Formula & System & Method & Remark & Result \\
\hline
In dangling bond (backed by two P and one O) with Si in place of the In near the interface of Al2O3 on In-terminated InP(001) & d = 0.4 Å into InP, measured from interface 1 (Al$_2$O$_3$ on the upper, cation-terminated (001) face of InP) & TASK & one site in one model; one charge is only metastable; the defect moves or rebonds away from this site; a nearby site is lower; a lower state of another sort isn't counted; the same calculation in HSE06 missed its lab check & (0/-2) charge transition level above the VBM of InP 2.33 eV; (-1/-2) charge transition level above the VBM of InP 1.95 eV \\
V_O defect in the vicinity of the interface between HfO$_2$ and the In-terminated (001) surface of InP & 2.1 Å into the amorphous HfO2 from interface 1, the upper cation-terminated (001) face of InP against HfO2, at a site bonded to 3 Hf & HISS & one site in one model; one charge is only metastable; includes a wider rearrangement of the stack; not converged with the cell's size; a lower structure may be missing; the same calculation in HSE06 missed its lab check & (+2/+1) charge transition level above the VBM of InP 4.71 eV \\